At the HSE06 level, the (11-20) surface of MgSnCoF6 (space group P312) (8.0 Å film) shows a surface formation energy of 0.36 J m-2.
Measurements on InAs (F-43m) find a surface energy of 0.43 J/m² (single crystal, (110) face, indentation). At the PBEsol+D3(BJ) level, the InAs(001) surface (space group #136) (film thickness 8.6 Å) (remark: doubtful: it includes the strain energy of another functional's geometry) shows a surface formation energy of 0.75 J m-2.
According to HISS, the (100) surface of TiVO4 (space group I41md) (9.7 Å film) (remark: doubtful: it includes the strain energy of another functional's geometry) has a surface formation energy of 0.64 J m-2.
According to HSE06, the In2BiTe(001) surface (space group #63) (film thickness 12.4 Å) (remark: doubtful: it includes the strain energy of another functional's geometry) has a surface formation energy of 0.12 J m-2.
According to GGA-PBEsol, the LaAu4(001) surface (space group #139) (film thickness 9.7 Å) has a surface formation energy of 0.91 J m-2.
According to HSE06, the (001) surface of Np (space group Pnma) (8.3 Å film) (remark: doubtful: it includes the strain energy of another functional's geometry) has a surface formation energy of 2.21 J m-2.
According to r²SCAN, the α-cristobalite GeO2(100) surface (film thickness 10.0 Å) has a surface formation energy of 0.56 J m-2.
According to HISS, the Pt4CuGa(100) surface (space group #12) (film thickness 11.0 Å) (remark: doubtful: it includes the strain energy of another functional's geometry) has a surface formation energy of 1.86 J m-2.
At the PET-OMat-S (machine-learned potential) level, the AgHg2AlS4(100) surface (space group #121) (film thickness 8.6 Å) shows a surface formation energy of 0.28 J m-2.
At the r²SCAN level, the Mg2Au3Bi(110) surface (space group #123) (film thickness 9.4 Å) shows a surface formation energy of 0.64 J m-2.
According to BEEF-vdW, the Fe5As(010) surface (space group #65) (film thickness 11.8 Å) (remark: doubtful: it includes the strain energy of another functional's geometry) has a surface formation energy of 2.71 J m-2.
According to LDA, the (110) surface of TiAgCuAl (space group P4mm) (4.0 Å film) (remark: doubtful: it includes the strain energy of another functional's geometry) has a surface formation energy of 1.95 J m-2.
At the r2SCAN+rVV10 level, the ordered In0.5Ga0.5P(11-20) surface (space group #166) (film thickness 9.9 Å) shows a surface formation energy of 0.89 J m-2.
At the vdW-DF3-opt1 level, the ordered AlAs0.5Sb0.5(11-20) surface (space group #156) (film thickness 4.2 Å) (remark: doubtful: it includes the strain energy of another functional's geometry) shows a surface formation energy of 0.61 J m-2.
According to GGA-PBEsol, the BaNiGa3(100) surface (space group #107) (film thickness 6.6 Å) has a surface formation energy of 0.89 J m-2.
At the GGA-PBEsol level, the BaPtPdAl2(110) surface (space group #67) (film thickness 4.5 Å) shows a surface formation energy of 0.89 J m-2.
At the PET-OMat-S (machine-learned potential) level, the YNi2Al2(100) surface (space group #139) (film thickness 6.0 Å) shows a surface formation energy of 1.43 J m-2.
According to HSE06, the (100) surface of Ba5Se4Te (space group Immm) (7.0 Å film) has a surface formation energy of 0.66 J m-2.
At the rev-vdW-DF2 level, the (100) surface of CaMgPt2Al (space group I-4m2) (12.3 Å film) (remark: doubtful: it includes the strain energy of another functional's geometry) shows a surface formation energy of 1.24 J m-2.
According to GGA-PBEsol, the (100) surface of Ir2Co4Pt (space group Imm2) (6.5 Å film) has a surface formation energy of 2.83 J m-2.
According to r²SCAN, the Ta6Nb5(100) surface (space group #12) (film thickness 17.6 Å) has a surface formation energy of 2.66 J m-2.
According to PET-MAD-S 1.6 (machine-learned potential), the TaNbMoP3(010) surface (space group #38) (film thickness 8.1 Å) (remark: doubtful: the cells may differ in a second way, such as a distortion that only some of them made, so their differences needn't come from the stated change) has a surface formation energy of 2.49 J m-2.
At the vdW-DF-cx level, the ScTiSi(001) surface (space group #129) (film thickness 21.5 Å) shows a surface formation energy of 1.33 J m-2.
According to r²SCAN, the (100) surface of TaGeSb (space group P4/nmm) (5.6 Å film) has a surface formation energy of 1.65 J m-2.
According to r2SCAN+SOC, the (110) surface of YScIrZn (space group F-43m) (9.5 Å film) (remark: doubtful: it includes the strain energy of another functional's geometry) has a surface formation energy of 1.21 J m-2.
According to r²SCAN, the (101) surface of FePt5 (space group P4/mmm) (8.0 Å film) (remark: doubtful: it includes the strain energy of another functional's geometry) has a surface formation energy of 1.94 J m-2.
At the GGA-PBEsol level, the MnPt3(0001) surface (space group #194) (film thickness 6.8 Å) shows a surface formation energy of 1.81 J m-2.
At the GGA-PBEsol level, the (100) surface of Sc2AgGa2 (space group P4/mbm) (13.4 Å film) shows a surface formation energy of 1.64 J m-2.
According to SevenNet-l3i5 (machine-learned potential), the LaAgZn2(100) surface (space group #62) (film thickness 10.5 Å) has a surface formation energy of 0.67 J m-2.
At the MACE-MPA-0 (machine-learned potential) level, the NbRhNi(010) surface (space group #38) (film thickness 3.6 Å) shows a surface formation energy of 2.10 J m-2.
At the PET-OMat-S (machine-learned potential) level, the (110) surface of CoPtNi3Al3 (space group P4mm) (6.0 Å film) shows a surface formation energy of 1.76 J m-2.
According to GGA-PBEsol, the rock salt NdP(001) surface (film thickness 5.8 Å) has a surface formation energy of 0.77 J m-2.